Calculated properties

Task: estimate the DFT (PBE) result for CoSc<sub>3</sub>BC<sub>3</sub> (Cm) (+1.5% strain along the [100] axis, no transverse cell relaxation).
Answer: mean distance to the closest neighbouring atom 1.885 Å, minimum distance from Co to its nearest neighbors 2.092 Å and maximum distance from Co to its first-shell neighbors 2.212 Å

Q: What does revPBE give for Ga<sub>4</sub>NiPdLa<sub>2</sub> (Amm2) (+1% strain along the [010] axis, no transverse cell relaxation)?
A: The calculated energy gap is 0.00 eV.

Task: estimate the PET-MAD-S 1.6+D3(BJ) (machine-learned potential) result for ZnMgRb<sub>2</sub>F<sub>6</sub> (P4/mmm).
Answer: elastic stiffness c44 49.35 GPa

Q: What does DFT (PBE) give for TiHfSSe<sub>3</sub> (P3m1) (remark: doubtful)?
A: The electronic density of states near the Fermi level (within about 0.2 eV) is 0.181 states/eV per atom.

Task: estimate the HSE06@PBE result for W4S5Se3 (P1).
Answer: calculated energy gap 1.36 eV

Task: estimate the DFT-LDA result for tetragonal rutile VO<sub>2</sub>.
Answer: electronic density of states near the Fermi level (within about 0.2 eV) 0.776 states/eV per atom

Task: estimate the rev-vdW-DF2 result for PtBrCl (Cc) (+1.5% biaxial strain in the (010) plane).
Answer: calculated minimum vertical band gap 1.073 eV

Q: What does PET-MAD-S 1.6 (machine-learned potential) give for ZrHfGe2Si2 (C2) (-0.75% uniaxial strain along [001])?
A: The strain energy per atom is 0.640 meV atom⁻¹ and the tension-positive uniaxial stress is -1.641 GPa.

Task: estimate the DFT (PBE) result for a sheet of WTe2.
Answer: mean distance to the closest neighbouring atom 2.736 Å, geometric thickness (center to center of the outermost atoms) 3.626 Å, cell parameter a 3.548 Å and average W-site bond length (6 nearest neighbors) 2.736 Å

Task: estimate the DFT (PBEsol) result for OsCo<sub>4</sub>N<sub>4</sub> (P-43m) (in the unit cell of Mg<sub>4</sub>OsN<sub>4</sub>) (remark: doubtful).
Answer: net magnetic moment μ 0.82 μ_B/atom

Task: estimate the DFT (PBE) result for InCr<sub>2</sub>LiF<sub>8</sub> (I422) (remark: doubtful).
Answer: directionally averaged hole effective mass (harmonic mean) 5.284 mₑ

Q: What does GFN1-xTB (tight binding) give for WS<sub>3</sub> (Imma)?
A: The electronic density of states near the Fermi level (within about 0.2 eV) is 0.466 states/eV per atom.